Ir₆YLuB₄ [P6/mmm, #191] was studied in PBE, where its computed Eg equals 0.00 eV.